Computed values

the reaction Al(C2H5)2(acac)* → Al(C2H5)(acac)* + C2H5* on Al-terminated RuAl(100), acac: acetylacetonate; r²SCAN+rVV10//rev-vdW-DF2 (remark: this method puts whole depositions too far uphill); reaction energy for separately adsorbed reactants and products: -0.06 eV
hydroxylated m-ZrO2(-111) surface (4.5 bridging OH/nm²), reaction MoCl5 → MoCl4* + Cl* at a full inhibitor layer of acetic acid (bound by AcOH + OH* → C2H3O2* + H2O; 4.5 per nm²), less one molecule per cell,, 1.33 nm² cell; optB88-vdW//r²SCAN+rVV10 (remark: not checked against measurements); reaction energy from the separated reactants to the adsorbed products: -0.78 eV
elementary step BH2* + * → BH* + H* on Ir(211); rev-vdW-DF2 (remark: not checked against measurements); reaction energy for separately adsorbed reactants and products: -0.86 eV
bare Ru(0001), reaction Hf(NMe2)4 → C8H23HfN4* + H* (by C-H scission; Hf(NMe2)4 = tetrakis(dimethylamido)hafnium) at a full inhibitor layer of methanesulfonic acid (bound by MeSO3H → CH3SO3* + ½ H2; 5.7 per nm²), less one molecule per cell,, 1.57 nm² cell; r²SCAN+rVV10 (remark: not checked against measurements; a product has no bond to the surface, and might desorb; the inhibitors move aside, over an unknown barrier); reaction energy from the separated reactants to the adsorbed products: -1.12 eV
the reaction Al(CH3)(Cp)* → Al(CH3)* + (Cp)* on Al-terminated Al3Ti(110); RPBE//rev-vdW-DF2 (remark: this method puts whole depositions too far uphill); reaction energy for separately adsorbed reactants and products: -0.22 eV
the reaction N2* → 2 N* on Mo(110) precovered with 10.7 O per nm², 1.12 nm² cell; RPBE//rev-vdW-DF2 (remark: not checked against measurements; the layer rearranges into a higher form than its reference, and a lower one may exist; the layer has a lower arrangement that the search missed); reaction energy for separately adsorbed reactants and products: -1.66 eV
the reaction SiFI3* → SiI3* + F* on Si-terminated Mo3Si(110); r²SCAN+rVV10//rev-vdW-DF2 (remark: not checked against measurements); reaction energy for separately adsorbed reactants and products: 0.04 eV
amorphous TiO2 with 4.1 OH/nm², reaction O-H* + Mo(cht)(CO)3 → O-Mo(CO)3(cht·H)* (Mo(cht)(CO)3 = tricarbonyl(cycloheptatriene)molybdenum), 1.46 nm² cell; optB88-vdW//r²SCAN+rVV10 (remark: not checked against measurements; one patch of a glass that a learned potential made); reaction energy from the separated reactants to the adsorbed products: -1.09 eV
*SiCl3I → *SiCl3 + *I on t-MoSi2(112) (tetragonal phase, Si-terminated); r²SCAN+rVV10//rev-vdW-DF2 (remark: not checked against measurements); reaction energy for separately adsorbed reactants and products: -1.70 eV
dissociation of adsorbed TaNCl2 into adsorbed TaCl2 and adsorbed N on the N-terminated (10-11) surface of ε-TaN; optB88-vdW//rev-vdW-DF2 (remark: this method puts whole depositions too far uphill); reaction energy for separately adsorbed reactants and products: 1.13 eV
dehydrated surface of amorphous SiO2 bearing strained, exposed Si centers and 1.4 free OH groups per square nanometer, reaction Si2H6 → SiH2(SiH3)* + H* (opening one of the surface's Si-O bonds), 1.45 nm² cell; optB88-vdW//r²SCAN+rVV10 (remark: not checked against measurements; one patch of a glass that a learned potential made; the slab has a lower form); reaction energy from the separated reactants to the adsorbed products: -1.74 eV
CH3CCH(a) → CH3C(a) + CH(a), NiAl(110), Al/Ni termination; rev-vdW-DF2 (remark: not checked against measurements); reaction energy for separately adsorbed reactants and products: 0.70 eV
elementary step SiCl2(CH3)2* + * → SiCl(CH3)2* + Cl* on Cu(111); r²SCAN+rVV10//rev-vdW-DF2 (remark: not checked against measurements); reaction energy for separately adsorbed reactants and products: -0.67 eV
pristine C54-TiSi2(001), reaction Hf(NMe2)4 → C8H23HfN4* + H* (by C-H scission; Hf(NMe2)4 = tetrakis(dimethylamido)hafnium) at a full inhibitor layer of butanethiol (bound by BuSH → C4H9S* + H*; 5.1 per nm²), less one molecule per cell,, 1.57 nm² cell; optB88-vdW//r²SCAN+rVV10 (remark: not checked against measurements; a product has no bond to the surface, and might desorb; the slab has a lower form); reaction energy from the separated reactants to the adsorbed products: 0.72 eV
clean W(110), reaction SiMe3(NEt2) → SiMe3* + NEt2* (SiMe3(NEt2) = (diethylamino)trimethylsilane), 1.13 nm² cell; r²SCAN+rVV10 (remark: not checked against measurements); ΔE_r for forming the adsorbed products from the non-interacting reactants, with the surface annealed: -2.54 eV
elementary step SiHN(CH3)2* → N(CH3)2* + SiH* on the Ru/Si-terminated (110) surface of RuSi in the CsCl structure type; RPBE//rev-vdW-DF2 (remark: not checked against measurements); reaction energy for separately adsorbed reactants and products: 1.05 eV
hydroxylated MgO(111), with 13.1 bridging OH per nm², etch step *Mg + *OH + HBr(g) → *Mg-Br + H2O(g) (HBr turning OH into H2O), 0.91 nm² cell; rev-vdW-DF2//r²SCAN+rVV10 (remark: not checked against measurements); energy of the separated products relative to the separated reactants: -0.37 eV
reaction CpH* → (Cp)* + H* on Rh(111) precovered with 7.9 CO per nm², 1.01 nm² cell; r²SCAN+rVV10//rev-vdW-DF2 (remark: not checked against measurements; the slab's lower magnetic state isn't used); reaction energy for separately adsorbed reactants and products: -0.58 eV
bare TiN(100), reaction HfCl4 → HfCl4* (between the inhibitors) at a full inhibitor layer of ethanol (bound by EtOH → C2H5O* + ½ H2; 6.7 per nm²), less one molecule per cell,, 1.78 nm² cell; rev-vdW-DF2//r²SCAN+rVV10 (remark: not checked against measurements); reaction energy from the separated reactants to the adsorbed products: -1.35 eV
Si(100)-(2×1):F with one F on each dimer atom, etch step (*Si)SiF3 → *SiF + SiF2(g) (SiF2 leaving; once the site has reacted with 2 F2), 1.18 nm² cell; RPBE//r²SCAN+rVV10 (remark: r2SCAN+rVV10 missed its lab check on desorption); E_rxn to the isolated products: 1.24 eV; reaction energy of the product desorption step: -0.36 eV
low-k organosilicate glass (SiCOH) with a 2:3 CH3:Si ratio (Si27C18O45H54 supercell), reaction Si-O + H2O → Si-OH + H-O of one molecule with one Si-O bond, at one 1.63 Å bond picked as typical, with the attacked Si bonded to 3 O and 1 C, and the leaving O to 2 Si at an angle of 145° to the bond; PBE0-D3(BJ) on r²SCAN+rVV10 geometries (remark: the same calculation in r2SCAN+rVV10 missed its lab check on reaction energies; the glass is a bond-switching model); reaction energy relative to the gas-phase molecule and the pristine glass (negative = exothermic): 0.01 eV
COOH* → CO* + OH* on the Ni/Si-terminated NiSi(010) surface (b < a < c); r²SCAN+rVV10//rev-vdW-DF2 (remark: not checked against measurements); reaction energy for separately adsorbed reactants and products: -0.67 eV
elementary step CNH2* + * → CNH* + H* on TaSi2(10-12) with Si termination; r²SCAN+rVV10//rev-vdW-DF2 (remark: not checked against measurements; the surface itself rearranges); reaction energy for separately adsorbed reactants and products: -0.30 eV
clean Co(0001), reaction Ru(tmm)(CO)3 → C7H5O3Ru* + H* (by C-H scission; Ru(tmm)(CO)3 = tricarbonyl(trimethylenemethane)ruthenium) at a full inhibitor layer of 3-hexyne (bound by hexyne → C6H9* + ½ H2; 3.4 per nm²), 1.47 nm² cell; rev-vdW-DF2//r²SCAN+rVV10 (remark: not checked against measurements); reaction energy from the separated reactants to the adsorbed products: 1.67 eV